First-principles data

## YZrSb (P4/nmm)
r2SCAN+rVV10 results
reflectivity at 450 nm: 42 %
reflectivity at 550 nm: 39 %
reflectivity at 633 nm: 39 %
reflectivity at 650 nm: 40 %

## Y2IrPdC (P4/mmm)
r2SCAN results
reflectivity at 450 nm: 38 %
reflectivity at 550 nm: 44 %
reflectivity at 633 nm: 47 %
reflectivity at 650 nm: 48 %

## FeNi9Si2 (P4/mmm)
r2SCAN results
reflectivity at 450 nm: 63 %
reflectivity at 550 nm: 68 %
reflectivity at 633 nm: 69 %
reflectivity at 650 nm: 69 %

## YZr<sub>2</sub>RhPt<sub>2</sub>Zn<sub>3</sub> (Amm2)
r2SCAN results
reflectivity at 450 nm: 50 %
reflectivity at 550 nm: 52 %
reflectivity at 633 nm: 51 %
reflectivity at 650 nm: 51 %

## Li<sub>8</sub>BaAg<sub>4</sub> (I4/mmm)
r2SCAN results
reflectivity at 450 nm: 74 %
reflectivity at 550 nm: 81 %
reflectivity at 633 nm: 84 %
reflectivity at 650 nm: 84 %

## Sc<sub>2</sub>SiP (Cmcm)
r2SCAN results
reflectivity at 450 nm: 44 %
reflectivity at 550 nm: 45 %
reflectivity at 633 nm: 41 %
reflectivity at 650 nm: 41 %

## TaPdAl (I4mm)
r2SCAN results
reflectivity at 450 nm: 50 %
reflectivity at 550 nm: 54 %
reflectivity at 633 nm: 52 %
reflectivity at 650 nm: 53 %

## AgGa<sub>3</sub>Al (P6<sub>3</sub>mc)
r2SCAN results
reflectivity at 450 nm: 88 %
reflectivity at 550 nm: 90 %
reflectivity at 633 nm: 90 %
reflectivity at 650 nm: 89 %

## La2YSnO (P4/mmm, #123)
r2SCAN results
reflectivity at 450 nm: 44 %
reflectivity at 550 nm: 44 %
reflectivity at 633 nm: 42 %
reflectivity at 650 nm: 43 %

## Sc<sub>2</sub>MgC (R-3m)
r2SCAN results
reflectivity at 450 nm: 52 %
reflectivity at 550 nm: 52 %
reflectivity at 633 nm: 47 %
reflectivity at 650 nm: 47 %

## Ca<sub>2</sub>Y (P-3m1)
r2SCAN results
reflectivity at 450 nm: 53 %
reflectivity at 550 nm: 59 %
reflectivity at 633 nm: 60 %
reflectivity at 650 nm: 61 %

## Sc6Ni5Ge (Cmmm)
r2SCAN results
reflectivity at 450 nm: 41 %
reflectivity at 550 nm: 35 %
reflectivity at 633 nm: 35 %
reflectivity at 650 nm: 34 %

## iridium ditelluride (P-3m1)
r2SCAN+rVV10 results
reflectivity at 450 nm: 49 %
reflectivity at 550 nm: 44 %
reflectivity at 633 nm: 44 %
reflectivity at 650 nm: 45 %

## Zn<sub>2</sub>PbAs<sub>2</sub> (P-3m1)
r2SCAN results
reflectivity at 450 nm: 65 %
reflectivity at 550 nm: 56 %
reflectivity at 633 nm: 56 %
reflectivity at 650 nm: 56 %

## MnRuRhSi (F-43m)
r2SCAN results
reflectivity at 450 nm: 48 %
reflectivity at 550 nm: 47 %
reflectivity at 633 nm: 51 %
reflectivity at 650 nm: 52 %

## Rh3GeBi2 (Cmc21)
r2SCAN results
reflectivity at 450 nm: 50 %
reflectivity at 550 nm: 50 %
reflectivity at 633 nm: 55 %
reflectivity at 650 nm: 56 %

## Sr<sub>2</sub>Au<sub>3</sub>Zn<sub>4</sub>Al (P-4m2)
r2SCAN results
reflectivity at 450 nm: 66 %
reflectivity at 550 nm: 71 %
reflectivity at 633 nm: 70 %
reflectivity at 650 nm: 70 %

## Sn3Bi (Immm)
r2SCAN+rVV10 results
reflectivity at 450 nm: 87 %
reflectivity at 550 nm: 82 %
reflectivity at 633 nm: 85 %
reflectivity at 650 nm: 85 %

## Ni<sub>5</sub>InAs (P4/mmm)
r2SCAN results
reflectivity at 450 nm: 51 %
reflectivity at 550 nm: 59 %
reflectivity at 633 nm: 64 %
reflectivity at 650 nm: 64 %

## LaTaSn (P4/nmm)
r2SCAN results
reflectivity at 450 nm: 47 %
reflectivity at 550 nm: 50 %
reflectivity at 633 nm: 51 %
reflectivity at 650 nm: 51 %

## Mg4Pd4Pt5 (I4/m)
r2SCAN results
reflectivity at 450 nm: 59 %
reflectivity at 550 nm: 65 %
reflectivity at 633 nm: 66 %
reflectivity at 650 nm: 66 %

## V<sub>4</sub>SiC<sub>2</sub>S (P-6m2)
r2SCAN results
reflectivity at 450 nm: 43 %
reflectivity at 550 nm: 53 %
reflectivity at 633 nm: 57 %
reflectivity at 650 nm: 56 %

## BaCaGa<sub>2</sub> (Cmcm)
r2SCAN results
reflectivity at 450 nm: 47 %
reflectivity at 550 nm: 52 %
reflectivity at 633 nm: 50 %
reflectivity at 650 nm: 49 %

## La<sub>3</sub>Pt<sub>2</sub>ZnIn<sub>3</sub> (P-62m)
r2SCAN results
reflectivity at 450 nm: 48 %
reflectivity at 550 nm: 55 %
reflectivity at 633 nm: 60 %
reflectivity at 650 nm: 62 %